{"compound": "a-InGaZnO4 (low density, 5.53 g/cc)", "system": "In atom (bonded to 5 O; 2.87 Å from the defect) at an O vacancy (charge +2; the missing O was bonded to 2 In and 1 Zn; nearest metals Zn at 2.8 Å, In at 2.9 Å, Zn at 3.2 Å, In at 3.3 Å and Ga at 3.6 Å)", "method": "r2SCAN", "remark": "such values missed their lab check, which had only other elements; a learned potential made the glass", "¹¹⁵In quadrupolar coupling constant C_Q [MHz]": 367, "quadrupolar asymmetry parameter ηQ": 0.17}
{"compound": "Si0.5Ge0.5(100) with 6.5 O atoms per nm² adsorbed onto its 2×1 phase of doubly H-occupied dimers (one H on each atom)", "system": "1.23 nm² surface cell", "method": "HSE06//r²SCAN+rVV10", "remark": "a rebuilt layer, which a real surface needn't reach; one random arrangement of the alloy; r2SCAN+rVV10 missed its lab check on level shifts", "change in the vacuum level from the unmodified surface, with potentials aligned deep in the slab [eV]": 0.29}
{"compound": "an extra F atom in amorphous W2N", "system": "in one cell, at the most stable site, with nearby atoms W 2.14, W 2.29, N 2.39, W 2.51, W 2.61, W 2.70 Å away, without zero-point energy", "method": "PBEsol on rescaled r²SCAN geometries", "remark": "not checked against measurements; a cell of the glass isn't fully settled; a most stable site has a host atom moved to another place, and a lower one may have been missed; a learned potential made the glass", "dissolution energy per atom from gaseous F2 at the most stable site [eV]": -2.72}
{"compound": "gas-phase dissociative electron attachment e⁻ + GeMe2F2 → GeMe2F⁻ + F", "method": "CCSD(T)//ωB97X-D3(BJ)", "remark": "not checked against measurements", "thermodynamic energy threshold E_thr at 0 K [eV]": 4.03}
{"compound": "Ta(NMe2)5 adsorbed on amorphous SiO2 with 4.1 OH per nm²", "system": "adsorbed as the whole molecule, 0.69 per square nanometre", "method": "ωB97M-V//r²SCAN+rVV10", "remark": "the same calculation in r2SCAN+rVV10 missed its lab check; one small patch, and a learned potential made the glass; the surface is metastable, as it has a lower form; at best metastable, as a reacted form is lower in r2SCAN+rVV10", "ΔE_ads (negative means binding) [eV]": -1.18}
{"compound": "bare Ir(111)", "system": "C atom (bonded to H, O and 2 C) of intact adsorbed iPrOH, coverage 0.98 per nm²", "method": "RPBE ΔSCF on r²SCAN+rVV10 geometries", "EB(C 1s) (EF = 0, calibrated to one experimental line) [eV]": 285.97}
{"compound": "amorphous In-Ga-O with In:Ga = 3:1", "system": "O atom (bonded to 3 In; 3.41 Å from the defect) at interstitial H (charge -1; as a hydroxyl; nearest metals In at 2.5 Å, In at 2.7 Å, In at 2.7 Å, In at 2.7 Å and In at 2.8 Å)", "method": "r2SCAN", "remark": "not checked against measurements; a learned potential made the glass; it may ionize in a larger cell; metals trap two of the electrons, and in HSE06 such forms are almost never as stable as charge +1; without the cell's charged background, about 0.2 eV higher per unit of positive charge; with the core hole its sign may differ", "O 1s binding energy shift in the initial-state approximation, relative to the O mean in the pristine film [eV]": -0.33, "initial-state oxygen 1s core-electron binding energy minus that of the same atom without the defect [eV]": 0.15}
{"compound": "perovskite BaTiO3 with 1 Ti replaced by Hf in a supercell of 8 formula units", "system": "SG R3m, σij = 0", "method": "r²SCAN+rVV10", "remark": "not checked against measurements", "largest deviation of O from its ideal lattice site [angstrom]": 0.08}
{"compound": "a free-standing (101) film of 8 cation layers cut from polar orthorhombic (Pca21) ZrO2", "system": "polar axis c, at +3% biaxial strain, bare", "method": "r²SCAN+rVV10", "remark": "not checked against measurements; it may have no barrier to the lower form; only metastable", "normalised mid-film polar displacement δ/δ_bulk along the bulk displacement direction [%]": 35, "magnitude of the cation off-centring relative to the anions, parallel to the surface, at the centre of the film [angstrom]": 0.087, "polar displacement of cations relative to anions at the film center, toward the positive surface [angstrom]": 0.049}
{"compound": "bare Ru(0001)", "system": "surface Ru atom (bonded to H and 9 Ru; level with the adsorbate-free surface's top heavy atom) beside reacted SiMe3(OEt) (split into C4H11OSi (on Ru) and CH3 (on Ru)), coverage 0.99 per nm²", "method": "r²SCAN ΔSCF on r²SCAN+rVV10 geometries", "remark": "its lab check passed, but had no case like this; other products may be lower", "EB(Ru 3d5/2) (EF = 0, calibrated to one experimental line) [eV]": 279.69, "ΔEB(Ru 3d5/2) relative to the substrate line [eV]": -0.30, "initial-state contribution to the substrate-referenced ruthenium 3d5/2 binding-energy shift [eV]": -0.25, "final-state contribution to the Ru 3d5/2 core-level shift relative to the substrate peak [eV]": -0.05}
{"compound": "substrate-free HfO2 film 5 cation layers thick, cut parallel to the (111) plane of the monoclinic P21/c crystal", "system": "H2O coverage of 5 per 49 Å² on each side", "method": "r²SCAN+rVV10", "remark": "not checked against measurements", "average metal–oxygen bond distance for surface O bonded to 3 cations [angstrom]": 2.10, "avg. Bader charge of surface O (CN = 3) [e]": -1.31, "average metal–oxygen bond distance for surface O bonded to 4 cations [angstrom]": 2.17, "avg. Bader charge of surface O (CN = 4) [e]": -1.35, "average bond length of surface OH bonded to 1 metal atom [angstrom]": 2.14, "average Bader charge on surface OH species coordinated to 1 metal atom [e]": -0.69}
{"compound": "SiH2Br2(a) → SiH2Br(a) + Br(a) on the Si-terminated (112) face of the tetragonal polymorph of MoSi2", "method": "optB88-vdW//rev-vdW-DF2", "remark": "the same calculation in rev-vdW-DF2 missed its lab check", "ETS − EIS, with the adsorbed reactant as initial state [eV]": 0.30, "apparent activation barrier, referenced to the gas-phase reactant [eV]": -0.25}
{"compound": "gaseous bis(cyclopentadienyl)strontium (SrCp2)", "system": "C atom (bonded to H, 2 C and Sr; one of 10 alike), free gas-phase molecule", "method": "r²SCAN on r²SCAN+rVV10 geometries", "C Bader charge (ground state) [e]": -0.26, "q_Bader(C) with the core hole (hole charge included) [e]": -1.27, "spread of the C 1s initial-state shifts across like atoms (highest minus lowest) [eV]": 0.06}
{"compound": "AuAl", "space_group": "P21/m", "system": "Au vacancy, site of multiplicity 2 and symmetry m, lowest such form found, cell with β = 92°", "method": "r²SCAN + dilute-defect thermodynamics with r²SCAN vibrations", "remark": "this method missed its lab check on diffusion in compounds", "log10 ceq (per lattice site) at 400 °C, stoichiometric composition": -6.0, "log₁₀ of the thermal-equilibrium defect concentration per lattice site at 400 °C for an 0.2 at.% Al excess": -4.2, "log₁₀ of the thermal-equilibrium defect concentration per lattice site at 400 °C for an 0.2 at.% Au excess": -8.4}
{"compound": "HfO2:Gd (Pca2₁, 12.5% cation-site substitution, 3.12% of O sites vacant for charge balance)", "system": "(111) film, -2% epitaxial strain, one Hf28Gd4O62 SQS supercell", "method": "LDA", "remark": "not checked against measurements", "cell length a [angstrom]": 5.154, "cell parameter b [angstrom]": 4.997, "lattice parameter c [angstrom]": 5.057}
{"compound": "HfSiO4", "space_group": "I41/amd", "system": "interstitial B, in the lowest form on its migration path", "method": "r2SCAN", "remark": "a rival form or path lies close; not checked against measurements", "P_min (q = -1, EF at VBM), lowest principal value of the elastic dipole tensor Pij (P > 0 for expansion) [eV]": 8.1, "second-largest principal value of the elastic dipole tensor Pij at q = -1 with the Fermi level at the valence band edge (positive sign for expansion) [eV]": 20.8, "highest principal component of the elastic dipole tensor, P_max (charge state -1, Fermi level at the valence band maximum, positive for expansion of the host) [eV]": 31.2}
{"compound": "amorphous Al2O3 surface with an OH density of 7.2 nm⁻²", "system": "reaction CoCp(CO)2 → Co(CO)2* + C5H5* (CoCp(CO)2 = dicarbonyl(cyclopentadienyl)cobalt), 1.11 nm² supercell", "method": "optB88-vdW//r²SCAN+rVV10", "remark": "r2SCAN+rVV10 missed its lab check on barriers; a higher saddle may lie on the way; one patch of a glass that a learned potential made; other bonds change too; the saddle covers only part of the step; the slab has a lower form", "apparent barrier (transition state vs. separated reactants) [eV]": 1.28}
{"compound": "Si (silicon)", "space_group": "Fd-3m, cubic", "system": "cleavage along a (111) plane doped with S at Si sites, 1.95 S atoms/nm² (1 per 4 primitive surface cells), charge-neutral supercell, cleaved between atomic layers 2.36 Å apart", "method": "r2SCAN", "remark": "on a k-mesh that may miss the band edges", "theoretical Eg (rigid opening δ = 0.25 Å) [eV]": 0.67, "theoretical Eg (rigid opening δ = 0.45 Å) [eV]": 0.54, "theoretical Eg (rigid opening δ = 0.54 Å) [eV]": 0.48, "theoretical Eg (rigid opening δ = 0.65 Å) [eV]": 0.40, "theoretical Eg (rigid opening δ = 0.9 Å) [eV]": 0.20, "theoretical Eg (rigid opening δ = 1.4 Å) [eV]": 0.00}
{"compound": "gaseous GeCl3(NCO)", "system": "name: trichloro(isocyanato)germane", "method": "binary-encounter-Bethe (BEB) theory on Hartree-Fock orbitals with an ωB97M-V threshold", "remark": "not checked against measurements", "maximum total ionisation cross section by electron impact [Å²]": 14.7, "electron energy at the peak of the ionisation cross section [eV]": 79}
{"compound": "loss of a C atom from CNH2* to give NH2* + C* on an Al-terminated θ-CuAl2(001) slab", "method": "harmonic transition-state theory on RPBE//rev-vdW-DF2", "log₁₀ of the forward rate constant kf (s⁻¹) at 200 °C": 5.4, "log₁₀ of the forward rate constant kf (s⁻¹) at 300 °C": 6.9, "log₁₀ of the forward rate constant kf (s⁻¹) at 400 °C": 7.9, "log₁₀(k_−1/s⁻¹), reverse step, per site with θ = 1 for each reacting adsorbate, T = 300 °C": -2.8}
{"compound": "the aqueous cleavage of the Si-N bond of Si(NH2)3-NHSiH3 (a cluster model of silicon nitride) by two HF", "system": "3 further explicit waters, etchant at 1 mol/L, its parts already together, associative path", "method": "ωB97M-V/SMD//B3LYP-D4", "remark": "this method missed its lab check", "ΔGRC relative to isolated reactants (T = 25 °C) [kJ/mol]": -11.8, "first transition-state free energy referenced to the reactants at infinite separation (silicon–fluorine bond formation, 25 °C) [kJ/mol]": 6.2, "free-energy difference at 25 °C (first intermediate, an adduct, minus separated reactants) [kJ/mol]": -50.6, "free energy of the second transition state (2 hydrogen transfers) with respect to the isolated reactants at 25 °C [kJ/mol]": -42.8, "ΔG(separated reactants → adduct Int2) at 25 °C [kJ/mol]": -80.4, "free-energy change at 25 °C on going from the isolated reactants to the third transition state (formation of the Si-F bond) [kJ/mol]": -59.1}
{"compound": "layered hexagonal Al0.67Sc0.33N alloyed with B (8.33% of the cation sublattice), flat layers imposed", "system": "lattice-matched in plane to wurtzite (0001), biaxially strained by -1%, one SQS supercell (Al28Sc16B4N48)", "method": "PBEsol", "remark": "not checked against measurements", "energy relative to the wz film [meV per formula unit]": 192.7}
{"compound": "Al(Me-amd)(CH3)2* → Al(Me-amd)(CH3)* + CH3* on the Al/Sc-terminated Al3Sc(111) surface", "system": "Me-amd: N,N'-dimethylacetamidinate", "method": "harmonic transition-state theory on RPBE//rev-vdW-DF2", "log₁₀(k_−1/s⁻¹), reverse step, per site with θ = 1 for each reacting adsorbate, T = 300 °C": 4.7, "reactive sticking coefficient at 300 °C (log10)": -14.9}
{"compound": "aqueous deprotonation step [Ni(C2H5O7P2)(H2O)4]⁻ → [Ni(C2H4O7P2)(H2O)4]²⁻ + H⁺", "system": "ligand, in any protonation state: 1-hydroxyethane-1,1-diphosphonate", "method": "LC-ωPBE-D3(BJ)/SMD//B3LYP-D4 with no outer waters and a literature proton hydration energy", "remark": "the same calculation in ωB97M-V/SMD missed its lab check; the method's mean absolute error on like measurements is 4.1 log units", "acidity constant pK_a at 25 °C": 10.8}